Simulation summary

Crystal & Symmetry & System & Method & Remark & Result \\
\hline
Zr$_{5}$Te$_{4}$ & No. 87 & (101) facet, film thickness 10.8 Å & r²SCAN & - & near-Fermi-level density of states (DOS, window half-width ≈ 0.2 eV) 0.719 states/eV per atom \\
Ba$_{5}$Ge$_{2}$Bi & No. 140 & Ba$_\text{i}^{0}$ defect, simulation box of 32 atoms & PBEsol & - & near-Fermi-level density of states (DOS, window half-width ≈ 0.4 eV) 0.720 states/eV per atom \\
Fe$_{3}$Co$_{4}$Pt & No. 139 & - & HSE06 & - & near-Fermi-level density of states (DOS, window half-width ≈ 0.4 eV) 0.366 states/eV per atom; spin polarization near E$_{F}$ -40.58 %; largest atomic spin magnetic moment 3.426 μ_B \\
Sb$_{2}$AsS$_{2}$ & No. 12 & Zn$_\text{Sb}$ defect (3-fold site), sublattice concentration 1/12 & rVV10 & - & near-Fermi-level density of states (DOS, window half-width ≈ 0.4 eV) 0.242 states/eV per atom \\
Ti2NbAl3 & P-3m1 & (11-20) surface, 4.5 Å film & r²SCAN & doubtful: it includes the strain energy of another functional's geometry & surface formation energy 1.68 J/m² \\
LiTlHgTe$_{2}$ & No. 12 & - & HISS & - & calculated electronic band gap 1.46 eV \\
Hf$_{2}$Ir$_{6}$B & No. 225 & - & LDA & - & near-Fermi-level density of states (DOS, window half-width ≈ 0.4 eV) 0.378 states/eV per atom \\
Hf$_{2}$Pt$_{2}$InSb & No. 122 & - & PBEsol & - & elastic stiffness coefficient c$_{44}$ 75.34 GPa; Poisson's ratio (Hill) 0.307; speed of sound (longitudinal, polycrystalline) 4.298 km s⁻¹; transverse acoustic velocity v$_{T}$ in polycrystalline form 2.266 km s⁻¹; Debye temperature from elastic constants 273.9 K; hole effective mass m$_{h}$* harmonically averaged over directions 0.421 m₀ \\
Cd2Hg2STe3 & Pmm2 & P substituting for Te (site 1 of 3), 1 in 12 & PET-OMat-S (machine-learned potential) & - & ΔE$_{sub}$ 1.00 eV \\
Ge$_{2}$N$_{2}$O & No. 8 & Ta$_\text{Ge}$ defect, sublattice concentration 1/12 & LAK & - & total magnetic moment per cell 1 μ_B; largest atomic spin magnetic moment 0.630 μ_B \\
CuZnAs & No. 164 & (0001) facet, film thickness 7.2 Å & r²SCAN & - & near-Fermi-level density of states (DOS, window half-width ≈ 0.2 eV) 0.413 states/eV per atom \\
Ba$_{2}$Ti$_{13}$O$_{22}$ & No. 64 & S$_\text{O}$ defect (site 5 of 7), sublattice concentration 1/44 & BEEF-vdW & - & calculated E$_{LUMO}$ − E$_{HOMO}$ 0.000 eV \\
YCo$_{2}$Zn & No. 160 & - & PBEsol & - & near-Fermi-level density of states (DOS, window half-width ≈ 0.4 eV) 0.982 states/eV per atom; spin polarization near E$_{F}$ -28.85 %; largest atomic spin magnetic moment 1.260 μ_B \\
RuPt & R-3m & - & r²SCAN & - & formation energy per atom 0.09 eV per atom \\
K2HfTaO6 & Fm-3m & Y substituting for K, 1 in 8 & PBEsol & - & near-Fermi-level density of states (DOS, window half-width ≈ 0.4 eV) 0.373 states/eV per atom \\
dicobalt nitride & No. 58 & (100) facet, film thickness 10.6 Å & LDA & doubtful: it includes the strain energy of another functional's geometry & surface formation energy 2.71 J/m² \\
Ca2RhPd & Fm-3m & - & BLYP & - & near-Fermi-level density of states (DOS, window half-width ≈ 0.4 eV) 0.421 states/eV per atom \\
Ba$_{2}$AgAu$_{4}$Sb$_{3}$ & No. 21 & Pt$_\text{Au}$ defect (site 3 of 3), sublattice concentration 1/12 & r2SCAN+SOC & - & near-Fermi-level density of states (DOS, window half-width ≈ 0.4 eV) 0.297 states/eV per atom \\
B2 TiRu & - & Rh$_\text{Ti}$ defect, sublattice concentration 1/16 & PET-MAD-S 1.6 (machine-learned potential) & - & ΔE$_{sub}$ 1.82 eV \\
TiPdNiSn & No. 216 & (110) facet, film thickness 6.6 Å & PBEsol & - & near-Fermi-level density of states (DOS, window half-width ≈ 0.2 eV) 0.977 states/eV per atom \\
Au$_{14}$CuIn & No. 38 & V$_\text{Au}^{0}$ defect (site 1 of 7), simulation box of 32 atoms & SG4 & - & near-Fermi-level density of states (DOS, window half-width ≈ 0.4 eV) 0.298 states/eV per atom \\
SrPd$_{3}$Au$_{2}$ & No. 191 & - & r²SCAN & - & near-Fermi-level density of states (DOS, window half-width ≈ 0.4 eV) 0.528 states/eV per atom \\
CaNiRuGe$_{2}$ & No. 119 & (100) facet, film thickness 8.0 Å & vdW-DF-C09 & - & near-Fermi-level density of states (DOS, window half-width ≈ 0.2 eV) 0.518 states/eV per atom \\
ScCu$_{2}$AlGa$_{2}$ & No. 66 & - & r²SCAN & - & near-Fermi-level density of states (DOS, window half-width ≈ 0.4 eV) 0.276 states/eV per atom \\